Simulation summary

* transition state (TS) of IrH(PF₃)₃ + N₂O → IrH(O)(PF₃)₃ + N₂, a gas-phase oxygen transfer, 2-step triplet route, step 1: ωB97X-D3(BJ) N-O internuclear distance for the bond broken in going from reactants to products 1.22 Å, Mayer bond order for the nitrogen–oxygen bond that undergoes cleavage in the reaction 1.44, d(Ir–O) for the bond formed by the reaction 2.52 Å, Mayer bond order of the Ir–O bond formed in the reaction 0.17
* transition state of the gas-phase oxygen transfer Ru(cymene) + N2O → RuO(cymene) + N2, triplet path, step 1 of 2; cymene: p-cymene: ωB97X-D3(BJ) N-O internuclear distance for the bond broken in going from reactants to products 1.24 Å, Mayer bond order for the nitrogen–oxygen bond that undergoes cleavage in the reaction 1.51, d(Ru–O) for the bond formed by the reaction 3.29 Å, Mayer bond order of the Ru–O bond formed in the reaction 0.08